Within r2SCAN meta-GGA, BaAlInPo4 (space group No. 89) is found to have a density of 6.628 g/cm³, a mean distance to the nearest neighbour of 2.913 Å, a lattice constant a of 8.850 Å and a lattice constant c of 7.135 Å. Mg2CdHg3O6 (space group No. 12) was studied in DFT (PBEsol), where its density equals 8.356 g/cm³, its mean distance to the nearest neighbour equals 2.022 Å, its lattice constant a equals 5.704 Å, its lattice constant b equals 9.885 Å, its lattice constant c equals 6.343 Å and its β of the conventional cell equals 107.4 °. La2O3 (space group No. 62) was studied in HSE06 hybrid DFT, where its density equals 6.871 g/cm³, its mean distance to the nearest neighbour equals 2.402 Å, its lattice constant a equals 6.286 Å, its lattice constant b equals 3.586 Å, its lattice constant c equals 13.97 Å and its mean distance from the La site to its first shell of neighbours equals 2.528 Å. When La2O3 (P-3m1) is measured, the density is 6.51 g/cm³ (theoretical full density). C6H9AlF3NO (space group No. 14) was studied in r2SCAN+D3(BJ), where its density equals 1.602 g/cm³, its mean distance to the nearest neighbour equals 1.206 Å, its lattice constant b equals 7.499 Å and its mean distance from the Al site to its 4 nearest neighbours equals 1.761 Å. LaCu2BiO2Te2 (space group Cm) was studied in r2SCAN meta-GGA, where its density equals 7.893 g/cm³, its mean distance to the nearest neighbour equals 2.486 Å, its lattice constant a equals 17.41 Å, its lattice constant b equals 5.811 Å, its lattice constant c equals 9.508 Å and its β of the conventional cell equals 90.55 °. NiPd3 (space group Cmmm) was studied in DFT (PBEsol), where its density equals 11.46 g/cm³, its mean distance to the nearest neighbour equals 2.680 Å, its lattice constant a equals 5.361 Å, its lattice constant b equals 7.543 Å, its lattice constant c equals 2.709 Å and its mean distance from the Ni site to its 12 nearest neighbours equals 2.685 Å. Within r2SCAN meta-GGA, ordered Mg0.2Cd0.4Zn0.4O (space group No. 20) is found to have a density of 5.651 g/cm³, a mean distance to the nearest neighbour of 2.017 Å, a lattice constant a of 4.781 Å, a lattice constant b of 23.62 Å and a lattice constant c of 4.786 Å. Within DFT (PBEsol), Fe2Pd5Ni3 (space group C2/m) is found to have a density of 10.56 g/cm³, a mean distance to the nearest neighbour of 2.562 Å, a lattice constant a of 8.410 Å, a lattice constant b of 3.624 Å, a lattice constant c of 8.462 Å and a β of the conventional cell of 90.17 °. V5Ru3 (space group No. 123) was studied in r2SCAN meta-GGA, where its density equals 8.752 g/cm³, its mean distance to the nearest neighbour equals 2.571 Å, its lattice constant a equals 2.964 Å, its lattice constant c equals 12.05 Å and its mean distance from the V site to its first shell of neighbours equals 2.727 Å. Within DFT (PBEsol), AgCuHgGeTe4 (space group No. 5) (ordered C2 structure) is found to have a density of 6.626 g/cm³, a mean distance to the nearest neighbour of 2.621 Å, a lattice constant a of 8.771 Å, a lattice constant b of 12.30 Å, a lattice constant c of 13.97 Å and a β of the conventional cell of 107.8 °. YAg (space group No. 63) was studied in r2SCAN meta-GGA, where its density equals 6.631 g/cm³, its mean distance to the nearest neighbour equals 3.017 Å, its lattice constant a equals 3.742 Å, its lattice constant b equals 10.99 Å, its lattice constant c equals 4.793 Å and its mean distance from the Ag site to its 9 nearest neighbours equals 3.066 Å. Within r2SCAN meta-GGA, Cu4As6N12O (space group I-43m) is found to have a density of 4.995 g/cm³, a mean distance to the nearest neighbour of 1.839 Å, a lattice constant a of 8.389 Å and a mean distance from the As site to its 4 nearest neighbours of 1.787 Å. ordered Hf0.5Ti0.5SSe (space group No. 10) was studied in r2SCAN+D3(BJ), where its density equals 5.604 g/cm³, its mean distance to the nearest neighbour equals 2.498 Å, its lattice constant a equals 5.977 Å, its lattice constant b equals 3.585 Å, its lattice constant c equals 6.204 Å and its β of the conventional cell equals 91.35 °. MnFe (space group P-6m2) (P-6m2 order with 56% unlike pairs) was studied in r2SCAN meta-GGA, where its density equals 8.983 g/cm³, its mean distance to the nearest neighbour equals 2.280 Å, its lattice constant a equals 3.833 Å and its lattice constant c equals 4.830 Å. Within r2SCAN+D3(BJ), C10H18Br2N4Te2Sn (space group No. 2) is found to have a density of 2.689 g/cm³, a mean distance to the nearest neighbour of 1.239 Å, a lattice constant a of 7.089 Å, a lattice constant b of 7.647 Å, a lattice constant c of 8.746 Å and a mean distance from the Te site to its first shell of neighbours of 2.074 Å. Ca2GdIn9 (space group No. 139) was studied in DFT (PBEsol), where its density equals 7.170 g/cm³, its mean distance to the nearest neighbour equals 3.253 Å, its lattice constant a equals 6.538 Å, its lattice constant c equals 27.54 Å and its mean distance from the Gd site to its 12 nearest neighbours equals 3.258 Å.